Computed values

alpha-Al2O3 [R-3c], pair made of an interstitial H atom and a F-for-O substitution, charge state 0 by r²SCAN -> Q_Al (Bader, single atom at r = 1.7 Å from the defect centre) 2.49 e, Q_Al (Bader, single atom at r = 2.0 Å from the defect centre) 2.52 e, Q_Al (Bader, single atom at r = 2.1 Å from the defect centre) 2.48 e, Q_Al (Bader, single atom at r = 2.2 Å from the defect centre) 2.51 e, Q_O (Bader, single atom at r = 2.5 Å from the defect centre) -1.67 e, 4-atom average of the O net atomic charge (Bader) at 2.6 Å from the defect center -1.68 e